ZnCN2 in I-42d by GGA-PBEsol → electron band mass 0.82 m0